Calculated properties

crystal & system & functional & remark & result \\
\hline
threefold-coordinated Si with two C and one O neighbours near the SiO$_2$/3C-SiC(001) interface & 0.8 Å into the 3C-SiC from interface 1, total charge +1, reaction: Si-H + H on an anion → bare Si + H2 & HISS & one path at one site in one model; the same calculation in HSE06 missed its lab check & energy of the initial state relative to the neutral dangling bond alone, H2 in the gas and a hole at the valence edge of 3C-SiC -2.35 eV; energy of the final state relative to the neutral dangling bond alone, H2 in the gas and a hole at the valence edge of 3C-SiC -1.97 eV \\
cleavage of SiCl$_4$* into SiCl$_3$* and Cl* on the (100) face of Co/Si-terminated CoSi predosed with 0.6 iPr-dad per square nanometre & 1.56 nm² cell, iPr-dad: 1,4-diisopropyl-1,4-diazabutadiene & harmonic transition-state theory on optB88-vdW//rev-vdW-DF2 & the same calculation in rev-vdW-DF2 missed its lab check on clean surfaces' barriers; DFT didn't follow the whole path; may be too fast, as any rise to the separated fragments isn't counted & log10 of the forward rate constant in s⁻¹ (200 °C) 9.2; log10 of the forward rate constant in s⁻¹ (300 °C) 9.8; log10 of the forward rate constant in s⁻¹ (400 °C) 10.2 \\